When TaTiW2 [Pmma] (4 + 4 superlattice) is calculated with DFT-r2SCAN, the reflectivity at 589 nm is 46.83 %, the RI at 589 nm is 2.641, the extinction coefficient at 589 nm is 2.571, the RI at 193 nm is 1.301 and the extinction coefficient at 193 nm is 3.151.
When ScGaInAlN4 [Pm, no. 6] ((1+1) SL) is calculated with LAK, the reflectivity at 589 nm is 17.57 %, the RI at 589 nm is 2.444, the extinction coefficient at 589 nm is 0.000, the RI at 193 nm is 2.328 and the extinction coefficient at 193 nm is 1.609.
When TaMnO2F4 [P4/mmm, no. 123] ((2+2) SL) is calculated with DFT-PBEsol (remark: not the ground state), the reflectivity at 589 nm is 11.68 %, the RI at 589 nm is 1.858, the extinction coefficient at 589 nm is 0.497, the RI at 193 nm is 1.266 and the extinction coefficient at 193 nm is 0.670.
When titanium diselenide (TiSe2) [Fd-3m, no. 227] is calculated with DFT-PBEsol, the reflectivity at 589 nm is 32.86 %, the RI at 589 nm is 2.124, the extinction coefficient at 589 nm is 1.702, the RI at 193 nm is 0.934 and the extinction coefficient at 193 nm is 1.298. As measured, TiSe2 (P-3m1) has a refractive index of 5.92.
We ran DFT-PBEsol on V2Pd [P4/nmm, no. 129] and found that its reflectivity at 589 nm is 64.08 % and its extinction coefficient at 193 nm is 2.422.
When indium nitride (InN) [P4_2/mnm, no. 136] is calculated with DFT-PBEsol, the reflectivity at 589 nm is 21.31 %, the RI at 589 nm is 2.583, the extinction coefficient at 589 nm is 0.540, the RI at 193 nm is 2.023 and the extinction coefficient at 193 nm is 1.184. When InN (P63mc) is measured, the refractive index is 2.93 (at 820 nm, carrier density above 1e20 cm-3).
We ran r2SCAN+rVV10 on Ni2ZnHgGa2 [Pmmm, no. 47] ((1+1) SL) and found that its reflectivity at 589 nm is 38.15 %, its RI at 589 nm is 2.336, its extinction coefficient at 589 nm is 1.995, its RI at 193 nm is 1.012 and its extinction coefficient at 193 nm is 1.998.
We ran WC on TaPt2Ni [I4/mmm, no. 139] and found that its reflectivity at 589 nm is 55.74 %, its RI at 589 nm is 5.232, its extinction coefficient at 589 nm is 2.906, its RI at 193 nm is 1.363 and its extinction coefficient at 193 nm is 2.097.
We ran DFT-r2SCAN on Zr2Ti2Mn3Rh [P4mm] (2 + 2 superlattice) (remark: doubtful) and found that its reflectivity at 589 nm is 51.62 %, its RI at 193 nm is 1.145 and its extinction coefficient at 193 nm is 2.218.
We ran DFT-PBEsol on ScTiGe [P4/nmm, no. 129] and found that its reflectivity at 589 nm is 54.97 %, its RI at 589 nm is 3.495, its extinction coefficient at 589 nm is 3.292, its RI at 193 nm is 1.701 and its extinction coefficient at 193 nm is 2.349.
When CdNiSn2N4 [I-4, no. 82] ((1+1) SL) is calculated with DFT-r2SCAN, the reflectivity at 589 nm is 20.85 %, the RI at 589 nm is 2.345, the extinction coefficient at 589 nm is 0.813, the RI at 193 nm is 2.048 and the extinction coefficient at 193 nm is 1.188.
When Zr2Nb2AlGa [P4mm, no. 99] ((1+1) SL) is calculated with SCAN, the reflectivity at 589 nm is 48.41 %, the RI at 589 nm is 2.958, the extinction coefficient at 589 nm is 2.696, the RI at 193 nm is 1.775 and the extinction coefficient at 193 nm is 1.880.